First-principles data

Formula; Functional; Remark; Result
single Cl atom on free-standing monolayer hexagonal BN with a one-ring nanopore of six missing atoms, rimmed by 6 atoms each with one H; transition-state theory on r2SCAN+rVV10; "not checked against measurements; rough, by a factor of ten or more; no tunnelling"; "base-10 logarithm of the through-sheet barrier-crossing rate in s⁻¹ (from the landing position, 25 °C) 0.6; log10 of the attempt frequency in s⁻¹ for penetrating the sheet from the landing site, 25 °C 12.9; base-10 logarithm of the through-sheet barrier-crossing rate in s⁻¹ (from the landing position, 400 °C) 7.4; log10 of the attempt frequency in s⁻¹ for penetrating the sheet from the landing site, 400 °C 12.9"
single hydrogen atom on a pristine suspended single-layer 1H-WS₂ membrane; transition-state theory on RPBE-D3(0) on r2SCAN+rVV10 geometries; "not checked against measurements; bonds of the sheet break open; the atom probably desorbs more easily than it passes; rough, by a factor of ten or more; no tunnelling"; "base-10 logarithm of the through-sheet barrier-crossing rate in s⁻¹ (from the landing position, 25 °C) -2.1; base-10 logarithm of the through-sheet barrier-crossing rate in s⁻¹ (from the landing position, 400 °C) 6.4"